* BaCu2Al3 (space group No. 191): DFT (PBEsol) in-plane ρλ product 15.62 10⁻¹⁶ Ω m², (ρλ)_c 13.63 10⁻¹⁶ Ω m², VRH Poisson's ratio 0.257, isotropic aggregate VP 5.145 km s⁻¹, transverse wave speed cT in a polycrystalline solid 2.942 km s⁻¹, Debye temperature (elastic) 366.6 K
* HfZnAl2 (space group No. 139), at the lattice parameters of TaZnAl2: r2SCAN meta-GGA in-plane ρλ product 9.593 10⁻¹⁶ Ω m², (ρλ)_c 9.238 10⁻¹⁶ Ω m²